Simulation summary

Compound, Symmetry, System, Method, ε_inf specified in the AMSET settings
Ag2MgSnTe4, I-4, "temperature: 300, bands: hse06, carriers: holes, doping: 19", perturbation theory (r²SCAN), 9.4
ordered AgGaTe0.5S1.5, No. 5, -, perturbation theory (r²SCAN), 7.1
ordered In0.25Al0.75Sb, No. 121, "temperature: 600, bands: hse06, carriers: electrons, doping: 19", perturbation theory (r²SCAN), 11.1
lanthanum phosphide (LaP), No. 194, "temperature: 900, bands: hse06, carriers: electrons, doping: 19", perturbation theory (r²SCAN), 15.6